r2SCAN with semicore states gives a Ga atom (bonded to 4 O at 1.82 to 1.88 Å) in amorphous InGaZnO4 (defect-free, quenched sample 6) (remark: such values missed their lab check; a learned potential made the glass; the sign means little, as η is near 1) a ⁷¹Ga QCC (C_Q) of 14.5 MHz.